Calculated properties

According to DFT-r2SCAN, the (100) TiIr2 surface [Cmmm] (3.8 Å film) has an average nearest-neighbor distance of 2.565 Å, a distance between the top and bottom atomic planes of the slab of 2.477 Å and a shortest nearest-neighbor distance of 2.543 Å.
According to rev-vdW-DF2, the (11-20) surface of CsHgTlCl6 [P312] (3.4 Å film) (remark: doubtful: it includes the strain energy of another functional's geometry) has an E_surf of 0.1 J m⁻².
According to DFT-r2SCAN, Er substituting for Dy in DyNi4Cd [F-43m] (1 in 4) (remark: not the ground state) has a DOS within ~0.4 eV of EF of 1.220 states/eV per atom, a spin polarization near the Fermi level of -54.18 %, a total magnetization of the cell of 20.52 μ_B and a maximum local spin moment of 4.803 μ_B.
According to DFT-r2SCAN, a (110)-oriented slab of YSc2Cu (about 8 Å thick (on the ordered crystal's own axes), with Li for the outermost Sc) has a DOS within ~0.2 eV of EF of 1.046 states/eV per atom.
According to DFT-PBEsol, the (11-20) surface of MgYNi2Ga2 [P-3m1] (4.2 Å film) has a DOS within ~0.2 eV of EF of 0.820 states/eV per atom.
At the HISS level, PdSn4 [P4/nbm] shows a DOS within ~0.2 eV of EF of 0.391 states/eV per atom.
At the DFT-HSE06 level, a (010)-oriented slab of ScTiGe4 (about 9 Å thick (on the ordered crystal's own axes)) shows a workfunction of 4.3 eV.
At the DFT-r2SCAN level, the (100) Ag2Al surface [C2/c] (10.6 Å film) shows a DOS within ~0.2 eV of EF of 0.213 states/eV per atom.
According to DFT-HSE06, an O substitutional on S (O_S) (3-fold site) in ordered Sn0.2Ge0.8S0.4Te0.6 [Cm] (1 in 6) (remark: doubtful: the cells may differ in a second way, such as a distortion that only some of them made, so their differences needn't come from the stated change) has a lattice parameter a of 7.581 Å, a unit-cell edge length b of 4.251 Å, a cell parameter along the c axis of 16.48 Å and an atomic volume change ΔΩ/Ω0 of 1.945 %.
According to DFT-HSE06, CoPd5HfGe4 [Amm2] (remark: doubtful: the cell and its end members may not have kept one structure) has an E_mix (ref. Co6HfGe4 and Pd6HfGe4, both P-6m2) of 24.30 meV/atom.
At the DFT-PBEsol level, a Cl substitutional on Te (Cl_Te) in A15 Nb3Te (1 in 16) (remark: doubtful) shows an energy of substitution of 2.3 eV.
At the DFT-PBEsol level, the (100) HfTi2Al2 surface [P4/mbm] (7.4 Å film) shows an E_surf of 2.1 J m⁻².
At the DFT-PBEsol level, S substituting for O (site 4 of 10) in BaTa6O16 [Amm2] (1 in 32) shows a theoretical widest gap in the density of states around EF of 1.764 eV and a theoretical HOMO-LUMO energy gap ΔEHL of 1.764 eV.
At the DFT (LDA) level, a (100)-oriented slab of AuGeTe4 (about 10 Å thick (on the ordered crystal's own axes)) shows a workfunction of 5.1 eV.
According to DFT (LDA), a neutral missing Y atom (v_Y) in MgLa2Y [C2/m] (32-atom cell, from the pure elements) (remark: doubtful: it includes the strain energy of another functional's geometry) has a defect formation energy of 1.7 eV.
According to SevenNet-l3i5 (machine-learned potential), a neutral missing Br atom (v_Br) (site 2 of 2) in Na2AgSbBr6 [R3] (30-atom cell, from the pure elements) has a defect formation energy of 1.4 eV.
According to HISS, the (0001) Sr3MnN3 surface [P6_3/m] (10.4 Å film) has a net magnetization of 0.1 μ_B/atom.
According to PBEsol+SOC, the (001) Co2Ni surface [I4_1/amd] (5.2 Å film) has a DOS within ~0.2 eV of EF of 1.524 states/eV per atom, a maximum local spin moment of 1.884 μ_B and a largest single-atom μ_orb (magnitude) of 0.097 μ_B.
At the GAM level, SrSiVBiO8 [P3] shows a V/N of 14 Å^3/atom.
At the DFT-HSE06 level, the (11-20) surface of Mg2BiN [R-3m] (8.2 Å film) shows a DOS within ~0.2 eV of EF of 0.232 states/eV per atom.
According to MACE-MPA-0 (machine-learned potential), a neutral Os antisite on the Ge site (Os_Ge) (next to 6 Os and 3 Sc) in ScOsGe [P-62m] (27-atom cell, from the pure elements) has a defect formation energy of 1.9 eV.
According to vdW-DF-C09, P substituting for O (site 2 of 3) in CaSeO3 [P21/c] (1 in 24) (remark: doubtful: it includes the strain energy of another functional's geometry) has an energy of substitution of 5.6 eV.
According to HSE06+D3(BJ), aluminum thiophosphate (AlPS4) [C2/m] has a theoretical widest gap in the density of states around EF of 2.999 eV and a theoretical HOMO-LUMO energy gap ΔEHL of 2.999 eV.
At the r2SCAN+rVV10+SOC level, Pb substituting for In (next to 2 Ca, 8 In and 2 Rh) in CaRhIn4 [Pmma] (1 in 16) shows a DOS within ~0.4 eV of EF of 0.239 states/eV per atom.
At the DFT-r2SCAN level, a neutral Ge antisite on the Ti site (Ge_Ti) in Hf3Ti3Ge2Si [P31m] (27-atom cell) shows a mean radial shift ⟨Δr⟩ of the defect's first neighbours (negative if inward) of 0.015 Å and a greatest distance moved by any host atom of 0.131 Å.
According to N12, the (001) ScInZnSe3 surface [P2_1/m] (9.7 Å film) has an electron affinity of 3.6 eV.
According to SevenNet-0 (machine-learned potential), Hf2CrB6 [P6/mmm] has a bulk modulus of 189 GPa.
At the DFT-HSE06 level, Se substituting for Nb in rhombohedral KNbO3 [R3m] (1 in 9) shows a theoretical widest gap in the density of states around EF of 2.292 eV, a theoretical HOMO-LUMO energy gap ΔEHL of 1.492 eV, a total magnetization of the cell of 1 μ_B and a maximum local spin moment of 0.149 μ_B.
At the r2SCAN+D3(BJ) level, a 2D slab of TaWS3Te shows a DOS within ~0.4 eV of EF of 0.472 states/eV per atom.
At the rMS-RPBEl level, the (010) Ga3Al2NP4 surface [Cm] (5.6 Å film) shows a theoretical energy band gap of 0.9 eV.
At the BLYP level, the (001) HfPdAu2 surface [Pmmn] (20.0 Å film) shows a DOS within ~0.2 eV of EF of 0.475 states/eV per atom.
According to GW (G0W0@r2SCAN), the (001) Sc2InN3 surface [P4/nmm] (13.6 Å film) has a theoretical direct band gap of 1.579 eV.